{"compound": "Mg2Pb3GeSn2S8", "space_group": "C2/m", "method": "DFT-PBEsol", "formation energy from the elements [eV per atom]": -0.66}